First-principles data

- Ba₃SrCu₄O₈ in Cm, biaxially strained by +1% in the (010) plane: PBEsol+D3(BJ) calculated band gap 0.00 eV
- alpha-O: HSE06+D3 calculated band gap 4.30 eV
- Ru₃GaGe₂ in P6/mmm, ordered P6/mmm structure with 60% unlike-atom pairs: HSEsol calculated band gap 0.00 eV
- Sc₄Au₃Cu in P4/mmm: mBEEF calculated band gap 0.00 eV
- Mn₂Fe₂PdNi₃ in C2/m: DFT-r2SCAN calculated band gap 0.00 eV
- C₂H₁₈CdN₂O₁₂S₂ in P-1, biaxially strained by -0.8% in the (001) plane: DFT (LDA) calculated band gap 4.92 eV
- Ga₄SnSb₂Te in Fmm2, biaxially strained by +2.4% in the (001) plane: DFT-PBEsol calculated band gap 0.00 eV
- SnHg2Zn3Te6 in C2: DFT-HSE06 calculated band gap 0.00 eV
- Sn₅S₆Te₄ in P3m1: r2SCAN+D3(BJ) calculated band gap 0.00 eV
- Sc₂CoIn₈ in P4/mmm: DFT-HSE06 calculated band gap 0.00 eV
- CrPt₇ in I4/mmm, uniaxial strain ∥ [001]: -1.5%: PBEsol+DMFT calculated band gap 0.00 eV
- WMn₂Ni in P4/mmm: r2SCAN-L calculated band gap 0.00 eV
- C₅H₅N₃O in P-1, P = 4 GPa: revPBE0 calculated band gap 4.17 eV
- C₁₂H₁₀Cl₂CdN₂O₄ in P-1: DSH calculated band gap 5.84 eV
- MnSe₂ in P-3m1, UUD spin structure: r2SCAN+rVV10 calculated band gap 0.00 eV
- C₇H₅IO₂ in P2₁: HSE06+D3(BJ) calculated band gap 3.14 eV